First-principles data

| crystal | system | functional | Hirshfeld spin population on the nitrosyl ligand | Hirshfeld spin population on the methyl isocyanide ligand |
|---|---|---|---|---|
| gaseous Co(CO)(NO)(CNMe)⁻ | doublet, anion of: carbonyl(methyl isocyanide)(nitrosyl)cobalt | ωB97X-D3(BJ) | 1.33 | 0.48 |